Calculations on Co3NiSi4 (space group No. 146) (biaxially strained by -1.5% in the (0001) plane) with DFT-PBE yield an out-of-plane strain normal to (0001) of 1.194 %.

Calculations on TaCoAl10 (space group No. 148) (biaxially strained by -0.8% in the (0001) plane) with DFT-PBEsol yield an out-of-plane strain normal to (0001) of 0.430 %.

With PBE+D3(BJ), we obtain for ordered W0.5Mo0.5S1.5Se0.5 (space group No. 156) (biaxially strained by -1% in the (0001) plane) an out-of-plane strain normal to (0001) of 0.355 %.

Calculations on TiNbAlC (space group P-3m1) (+1.5% biaxial strain in the (0001) plane) with DFT-PBE yield an out-of-plane strain normal to (0001) of -0.874 %.

With DFT-PBE, we obtain for Hg3SSeTe (space group P3m1) (+0.8% biaxial strain in the (0001) plane) an out-of-plane strain normal to (0001) of -0.605 %.

With DFT-PBEsol, we obtain for ordered Ba0.5Sr0.5TiO3 (space group No. 160) (biaxially strained by -1% in the (0001) plane) an out-of-plane strain normal to (0001) of 0.481 %.

Calculations on LiAsO3 (space group No. 167) (biaxially strained by +1.5% in the (0001) plane) with DFT-PBEsol yield an out-of-plane strain normal to (0001) of -0.345 %.

Calculations on ordered Hf0.4Zr0.4Ti0.2N (space group No. 166) (biaxially strained by +0.5% in the (0001) plane) with DFT-PBEsol yield an out-of-plane strain normal to (0001) of -0.410 %.

With DFT-PBE, we obtain for BiRuO3 (space group R3c) (+1% biaxial strain in the (0001) plane) an out-of-plane strain normal to (0001) of -1.282 %.

Calculations on corundum-type In2O3 (space group R-3c) (+2% biaxial strain in the (0001) plane) with DFT-PBE yield an out-of-plane strain normal to (0001) of -1.927 %.

Calculations on ordered W0.5Mo0.5Se2 (space group No. 187) (biaxially strained by -1.2% in the (0001) plane) with rev-vdW-DF2 yield an out-of-plane strain normal to (0001) of 0.578 %.

Calculations on Mo3VS8 (space group No. 187) (biaxially strained by -1.5% in the (0001) plane) with PBE+D3(BJ) yield an out-of-plane strain normal to (0001) of 0.557 %.

With DFT-PBEsol, we obtain for Rb6AuCuO2 (space group No. 187) (biaxially strained by +3.6% in the (0001) plane) an out-of-plane strain normal to (0001) of -0.288 %.

Calculations on InGa3Sb4 (space group P3m1) (+3% biaxial strain in the (0001) plane) with DFT-PBEsol yield an out-of-plane strain normal to (0001) of -1.293 %.

With DFT-PBE, we obtain for wurtzite BeO (biaxially strained by +3.6% in the (0001) plane) an out-of-plane strain normal to (0001) of -1.348 %.

Calculations on Nb7Ni6 mu phase (biaxially strained by +2% in the (0001) plane) with DFT-PBE yield an out-of-plane strain normal to (0001) of -1.526 %.

Calculations on AlB4N4P (space group No. 160) (biaxially strained by -0.75% in the (0001) plane) with DFT-PBE yield an out-of-plane strain normal to (0001) of 0.275 %.

With DFT-PBEsol, we obtain for Al2PBi (space group R-3m) (-1.2% biaxial strain in the (0001) plane) an out-of-plane strain normal to (0001) of 1.438 %.

With DFT-PBE, we obtain for Mg2HfGeO6 (space group No. 146) (biaxially strained by +2.25% in the (0001) plane) an out-of-plane strain normal to (0001) of -1.427 %.

With DFT-PBE, we obtain for Co3Cu2 (space group No. 156) (biaxially strained by -1% in the (0001) plane) an out-of-plane strain normal to (0001) of 0.630 %.

With PBE+D3(BJ), we obtain for ordered MoSe1.5Te0.5 (space group No. 156) (biaxially strained by -1% in the (0001) plane) an out-of-plane strain normal to (0001) of 0.424 %.

Calculations on VReS2Te2 (space group P-6m2) (+3% biaxial strain in the (0001) plane) with PBE+D3(BJ) yield an out-of-plane strain normal to (0001) of -1.656 %.

With DFT-r2SCAN, we obtain for delta-MoN (space group No. 186) (biaxially strained by -0.8% in the (0001) plane) an out-of-plane strain normal to (0001) of 0.479 %.

Calculations on 2H-ZnS (biaxially strained by -1.2% in the (0001) plane) with DFT-PBE yield an out-of-plane strain normal to (0001) of 0.684 %.